DFT results

compound  symmetry  case  theory  remark  result
Na2HfI6  R-3  two-dimensional crystal, 2L  PET-OMat-S+D3(BJ) (machine-learned potential)  -  cleavage energy 0.22 J/m²
BeZnTeSe  Pmc2_1  -  PBEsol  -  mean electronic relative permittivity 7.524; long-wavelength refractive index (mean over directions) 2.743
CaMg3Zn  P21/m  -  LDA  -  calculated band gap 0.00 eV
YZnPS  -  neutral Zn monovacancy in a sheet, calculated in a cell of 32 atoms  r2SCAN  -  height between the outermost atoms 9.437 Å; mean outward shift of the defect site's first shell of neighbours -0.027 Å; largest shift of a host atom 0.134 Å
Mg4Au2In  R-3m  (10-11) surface, 11.9 Å film  r2SCAN  -  work function 3.76 eV
V6Au  R-3  -  PBEsol  -  elastic constant C33 283.8 GPa; elastic constant C44 54.86 GPa; Poisson's ratio (Hill average) 0.355; longitudinal speed of sound in a polycrystal 5.663 km/s; transverse speed of sound in a polycrystal 2.682 km/s; elastic Debye temperature 377.3 K
Pt6TeSe5  R32  -  HSE06  doubtful: it includes the strain energy of another functional's geometry  energy of mixing from PtTe and PtSe in the P63/mmc structure -6.063 meV/atom
tungstenite (WS2)  P6_3/mmc  Y substitutional on W, substitution level 1/8  r²SCAN+D3(BJ)  doubtful: the moment doesn't fit the electron count, so bands are partly filled on this k-mesh  net spin moment of the cell 2.062 μB; largest spin moment on one atom 0.328 μB
KZrSe2F  P2_1/m  S substitutional on Se (5-fold site), substitution level 1/16  HSE06  doubtful: it includes the strain energy of another functional's geometry  substitution energy -0.22 eV
RhCo6  I4/mmm  Al substitutional on Co (site 2 of 3), substitution level 1/30  PBEsol  -  lattice constant a 2.527 Å; lattice constant c 24.18 Å; mean distance from the doped site to its 12 nearest neighbours 2.524 Å; change in volume per atom 0.551 %
In3GaS4  Pm  neutral In vacancy (site 1 of 3), 32-atom cell  LDA  -  net spin moment of the cell 0.999 μB; largest spin moment on one atom 0.525 μB
MgY2F8 (001)  C2/m  4.3-Å-thick slab  r2SCAN  -  surface energy 0.43 J/m²
Mg2PdAl (11-20)  P6_3/mmc  10.9-Å-thick slab  r²SCAN+D3(BJ)-ATM  doubtful: it includes the strain energy of another functional's geometry  surface energy 1.39 J/m²
NiAuSn4  P2_1/c  -  MS0  doubtful: it includes the strain energy of another functional's geometry  formation energy -0.15 eV per atom
TaTe2  P-6m2  -  r²SCAN+D3(BJ)  -  density of states within about 0.4 eV of the Fermi level 0.689 states/eV per atom
TaNb4Mo5  P4/mmm  neutral Ta on the Mo site (site 3 of 3), 40-atom cell, chemical potentials of the pure elements  PET-OMAD-S (machine-learned potential)  -  formation energy 0.23 eV
Au3ZnSn3  R-3  -  PET-OMAD-S (machine-learned potential)  -  formation energy -0.11 eV per atom
TlPS3 (110)  Immm  10.2-Å-thick slab  HISS  -  calculated band gap 3.41 eV
Nb6Al7  R-3m  -  r2SCAN  -  volume 16.2 Å³ per atom
Mg2AgGaSeS3  Cm  -  TASK  -  calculated band gap 3.41 eV
Ca5Mg  P4/mmm  -  rMS-RPBEl  -  density of states within about 0.2 eV of the Fermi level 1.016 states/eV per atom
MoCr4 (100)  I4/m  9.7-Å-thick slab  PBEsol  -  work function 4.44 eV
SnGe5Te6  Pm  -  HSE06  -  calculated widest gap near the Fermi level 0.714 eV; calculated gap between filled and empty levels 0.714 eV
Si5C3  I-42m  neutral C on the Si site (4-fold site), C-rich limit, 32-atom supercell  SevenNet-0 (machine-learned potential)  -  formation energy -2.00 eV